We ran r2SCAN+rVV10 on wurtzite Al0.75Sc0.25N with Ga on 16.7% of the cation sites ((0001) film at -1% biaxial strain, one quasi-random Al28Sc12Ga8N48 cell, single domain) (remark: not checked against measurements) and found that its elastic constant C11 is 336 GPa, its elastic constant C12 is 156 GPa, its elastic constant C13 is 130 GPa, its elastic constant C33 is 285 GPa and its elastic constant C44 is 94 GPa.
When the dissociation of adsorbed CHCHCCHC into adsorbed CCHCCHC and H on Rh(111) is calculated with RPBE//rev-vdW-DF2, the activation barrier from the adsorbed reactant is 0.84 eV.
We ran ωB97M(2)//PBE0-D3(BJ) on the gas-phase reaction AlH2(MeCp) → AlH2 + MeCp (remark: not checked against measurements) and found that its reaction enthalpy at 298 K is 341.2 kJ/mol.
When an O atom (bonded to 1 Ga and 3 Zn; 3.47 Å from the defect) at interstitial H (charge -1; as a hydroxyl; nearest metals Ga at 2.3 Å, Ga at 2.5 Å, Ga at 2.6 Å, Zn at 3.1 Å and Zn at 3.1 Å) in a-GaZnO (Ga:Zn = 1:2) is calculated with LAK on r2SCAN geometries (remark: such values missed their lab check; a learned potential made the glass; metals trap two of the electrons, and in HSE06 such forms are almost never as stable as charge +1), the quadrupole coupling C_Q of ¹⁷O is 1.33 MHz.
When an F atom (bonded to 2 Al of the surface) of reacted hexafluorobutadiene (split into 2 × F (on Al) and C4F4 (on Al and Ni)) on bare NiAl(110) (coverage 1.08 per nm²) is calculated with PBEsol ΔSCF on r2SCAN+rVV10 geometries (remark: not checked against measurements; other products may be lower), the core-level F 1s binding-energy shift (relative to F bonded to C in gaseous C4F6, 1.35 Å from its heavy neighbour, after adding the adsorbate-free surface's work function) is -3.93 eV.
When the aqueous equilibrium [Mn(H2O)6]²⁺ + C2H4O7P2⁴⁻ ⇌ [Mn(C2H4O7P2)(H2O)4]²⁻ + 2 H2O (ligand, in any protonation state: 1-hydroxyethane-1,1-diphosphonate) is calculated with ωB97M-V/SMD//B3LYP-D4 with 12 explicit outer waters (remark: this method missed its lab check; the method's mean absolute error on like measurements is 1.8 log units), the log10 of the binding constant at 25 °C is 14.3 and the standard Gibbs energy of reaction at 25 °C is -81.9 kJ/mol.
When the reaction Ru(acac)2(CO)2* → Ru(acac)2(CO)* + CO* on Ru(0001) precovered with 7.5 H per nm² (1.59 nm² cell, acac: acetylacetonate) is calculated with harmonic transition-state theory on optB88-vdW//rev-vdW-DF2 (remark: the same calculation in rev-vdW-DF2 missed its lab check on clean surfaces' barriers; any barrier to entering the layer is left out; may be too fast, as any rise to the separated fragments isn't counted), the log10 of the reaction probability per collision from the gas (300 °C, if the layer doesn't block it) is 0.0.
When monoclinic P21/c ZrO₂ co-doped with Si (6.25%) and Sn (6.25%) on the cation sublattice (fully relaxed Zr₂₈Si₂Sn₂O₆₄ supercell, one special quasi-random structure) is calculated with r2SCAN+rVV10 (remark: the monoclinic phase is strongly distorted; a more distorted form of the stress-free monoclinic phase is lower), the effective coordination number of Si is 4.8, the mean bond length of Si is 1.774 Å, the effective coordination number of Zr is 6.3, the mean bond length of Zr is 2.124 Å, the effective coordination number of Sn is 6.2 and the mean bond length of Sn is 2.089 Å.
When Al(CH₃)₃F* decomposition to Al(CH₃)₂F* + CH₃* on an Al-terminated γ-TiAl(110) slab is calculated with harmonic transition-state theory on optB88-vdW//rev-vdW-DF2 (remark: the same calculation in rev-vdW-DF2 missed its lab check on barriers), the log10 of the forward rate constant in s⁻¹ (200 °C) is 9.7, the log10 of the forward rate constant in s⁻¹ (300 °C) is 10.1, the log10 of the forward rate constant in s⁻¹ (400 °C) is 10.4 and the log10 of the backward rate constant in s⁻¹ (300 °C, per site at unit coverages) is 8.3.
When the reaction O-H* + HfCl4 → O-HfCl3* + HCl at a full inhibitor layer of trimethoxy(propyl)silane (bound by Si(nPr)(OMe)3 + H* → SiC5H13O2* + CH4O; 1.8 per nm²) on TiN(111) covered by a complete O layer continuing the N sublattice, with H on one third of the O atoms (at a gas pressure of 10 Pa, in a 1.62 nm² simulation cell) is calculated with transition-state theory on r2SCAN+rVV10 (remark: not checked against measurements; an unconfirmed saddle; other bonds change too; with estimated vibrations), the log10 of the reverse rate constant in s⁻¹ (250 °C) is 7.7.
When an O vacancy with added 2 H near the interface of amorphous Al2O3 on amorphous In3GaZn2O8 (2.6 Å into the amorphous In3GaZn2O8 from interface 1) is calculated with HISS (remark: one site in one model; the defect moves or rebonds away from this site; a lower structure may be missing; the passivant doesn't stay bonded at the defect; an unsure charge correction; not checked against measurements), the binding energy (positive if bound) relative to 2 free H atoms (Fermi level at the VBM of amorphous In3GaZn2O8) is 11.15 eV and the binding energy (positive if bound) relative to 2 free H atoms (Fermi level at mid-gap of amorphous In3GaZn2O8) is 7.96 eV.
We ran scalar-relativistic r2SCAN on the fluorine–calcium neutral-atom pair in isolation (lowest electronic state found, relative to the separated-atom limit) (remark: not checked against measurements) and found that its interaction energy (0.125 Å apart) is 9156.9 eV, its interaction energy (0.15 Å apart) is 6725.4 eV, its interaction energy (0.2 Å apart) is 3922.6 eV, its interaction energy (0.25 Å apart) is 2454.5 eV, its interaction energy (0.3 Å apart) is 1632.5 eV and its interaction energy (0.35 Å apart) is 1146.9 eV.
When the gas-phase reaction InH2(SiMe3) → InH2 + SiMe3 is calculated with a collision-limit estimate on ωB97M(2)//PBE0-D3(BJ) (remark: not checked against measurements), the log10 of an upper bound on the high-pressure rate constant in s⁻¹ (200 °C) is -11.9, the log10 of an upper bound on the high-pressure rate constant in s⁻¹ (300 °C) is -6.8 and the log10 of an upper bound on the high-pressure rate constant in s⁻¹ (400 °C) is -3.3.
When an O atom (bonded to 2 In and 2 Zn; 3.52 Å from the defect) at interstitial H (charge +1; as a hydroxyl; nearest metals In at 2.8 Å, In at 2.8 Å, Ga at 2.8 Å, In at 2.9 Å and Ga at 2.9 Å) in low-density amorphous InGaZnO₄ (4.75 g/cm³) is calculated with r2SCAN (remark: such values missed their lab check; a learned potential made the glass), the quadrupole coupling C_Q of ¹⁷O is -2.85 MHz and the field-gradient asymmetry η is 0.61.
We ran transition-state theory on optB88-vdW//r2SCAN+rVV10 (no better than guessing on published processes) on the initial uptake of bis(ethylcyclopentadienyl)ruthenium after the inhibitor 2,2,6,6-tetramethyl-3,5-heptanedione (enol) (100 Pa; a layer with a one-molecule gap in each cell wherever it stays) on bare Cu(111) versus methylated amorphous SiO2 (a model of SiOCH), with 2.8 Si-CH3 and 1.4 OH per nm² (precursor at 10 Pa) (remark: r2SCAN+rVV10 missed its lab check on sticking probabilities; first steps on ideal surfaces, not a film's selectivity; one patch of a glass that a learned potential made; the slab may have a lower form; this approach missed its lab check on selectivity; uptake on Cu(111) may be too high; uptake on SiOCH may be too high) and found that its log10 of the uptake rate on Cu(111) over that on SiOCH (250 °C) is 7.6.
When a shorted capacitor of wurtzite Al0.67Sc0.33N (0001) between Pt(111) electrodes (8 cation planes thick, ordered alloy with zigzag chains of the rarer cation, fcc Pt strained to fit the film, single domain, with 1 N added for each outermost cation at its top interface) is calculated with LDA on r2SCAN+rVV10 geometries (remark: not checked against measurements; an interface reacted), the difference between the polarities in the two interfaces' mean electron barrier (polarized up minus down) is -0.38 eV and the energy difference between the polarities (polarized up minus down) is -1.50 J/m².
When the gas-phase reaction of RhCl(CO) with N₂H₄ giving the oxidative-addition product Rh(NH₂)₂Cl(CO) is calculated with ωB97X-D3(BJ), the N-N distance (broken bond, in the product) is 3.59 Å, the N-N Mayer bond order (broken bond, in the product) is 0.20, the Rh-N distance (new bond in the product) is 1.86 Å, the Rh-N Mayer bond order (new bond in the product) is 1.19 and the Hirshfeld charge on the Rh in the product is 0.42 e.
We ran ωB97M-V/C-PCM//B3LYP-D4 on aqueous Hf-O scission with F⁻ as the etching species (Hf(OH)₃-OHf(OH)₃ cluster for HfO₂) (1 further explicit water, etchant at 1 mol/L, a path on which the metal first binds the new group) (remark: this method missed its lab check; the metal has fewer neighbors than in many solids, so may react far more easily than its film; the metal may hold too few waters; with so few waters the separated reactants lie too high, so the etchant seems too reactive; ωB97M-V's barriers on metals are below measured ones; forms with a further bridge, which can be much lower, were left out) and found that its Gibbs energy barrier at 25 °C (largest rise from the reactants or any minimum reached first) is 78.5 kJ/mol and its log10 of the Eyring rate per bond in s⁻¹ (25 °C, 1 mol/L of etchant) is -1.0.
When the etch step (*O)3Si(OCH3) + HF(g) → (*O)2SiF(OCH3) + *OH (HF breaking the Si-O back bond) on α-cristobalite SiO₂(101) surface with 4.9 single silanols/nm² (lateral cell size: 1.63 nm²) is calculated with r2SCAN+rVV10 (remark: not checked against measurements), the adsorption energy before reaction (negative if bound) is -0.77 eV, the reaction energy (from the separated reactants to the product) is 0.20 eV and the reaction energy (from the separated reactants to the product, at the best site found) is -0.43 eV.
When reacted SiMe3Cl (split into C3H9Si (on Mo) and Cl (on Mo)) on clean Mo(110) (surface coverage 0.89 nm⁻²) is calculated with r2SCAN on r2SCAN+rVV10 geometries (remark: other products may be lower), the work function with the adsorbate is 3.93 eV.
We ran ωB97X-D3(BJ) on the gas-phase silylation MoO2Cl2 + Si2H6 → MoO2(SiH3)Cl + SiH3Cl (remark: a species has a lower, rearranged form) and found that its reaction entropy at 298 K and 1 bar is 14.4 J/(mol K) and its zero-point contribution to the reaction enthalpy is 0.9 kJ/mol.
We ran RPBE on RuAl (CsCl prototype), Σ3 (111)[11̄0] symmetric tilt grain boundary, P on Al site (solute coverage of one atom per 0.62 nm²) (remark: not checked against measurements; the fracture surfaces are metastable) and found that its Rice-Wang change in the work of separation per solute atom (negative if embrittling) (solute at its most stable site on either fracture surface) is -0.98 eV.
When the gas-phase reaction AlCl2(NH2) → AlCl(NH2) + Cl is calculated with a collision-limit estimate on r2SCAN-D4//PBE0-D3(BJ) (remark: not checked against measurements), the log10 of an upper bound on the high-pressure rate constant in s⁻¹ (200 °C) is -36.6, the log10 of an upper bound on the high-pressure rate constant in s⁻¹ (300 °C) is -27.3 and the log10 of an upper bound on the high-pressure rate constant in s⁻¹ (400 °C) is -20.7.
We ran r2SCAN on the point defect Vac_{O} in m-HfO₂ (O site in a shell of 4 Hf, mean radius 2.20 Å, charge states -1 and -2 with net moments of 1 μB and 2 μB respectively) (remark: the spin is unsure; one charge would lose its carrier to a band) and found that its mass-weighted displacement ΔQ between the charge states (-1/-2) is 1.97 amu^½ Å and its largest displacement of an atom between the charge states (-1/-2) is 0.14 Å.